First-principles data

Nb$_3$Se$_2$ (No. 139) | SCAN | DOS within ~0.2 eV of E$_F$: 0.388 states/eV per atom
Mn2Ag2AsS6 (C2/m), spins alternating (100) planes | OFR2 | DOS within ~0.4 eV of E$_F$: 0.378 states/eV per atom | largest atomic spin magnetic moment: 2.130 Bohr magnetons
Cu3Ti-type SnCu$_3$, under +4.5% shear between [010] and [100] | DFT-LDA | DOS within ~0.2 eV of E$_F$: 0.261 states/eV per atom
Li$_5$HF$_4$ (No. 166) | DFT-LDA | elastic modulus C$_{13}$: 30.34 GPa | elastic modulus C$_{33}$: 157.6 GPa | elastic modulus C$_{44}$: 57.86 GPa | Poisson's ratio (Hill): 0.176 | speed of sound (longitudinal, polycrystalline): 7.973 km/s | transverse elastic wave velocity in the polycrystal: 4.998 km/s